Computed values

| formula | space group | system | theory | result |
|---|---|---|---|---|
| BaIrNiSi2 | I-4m2 | - | MACE-MPA-0 (machine-learned potential) | bulk modulus B 75 GPa |
| NbO5V | P2_1/m | (010) surface plane, slab thickness = 9.2 Å | HISS | electron affinity 4.47 eV |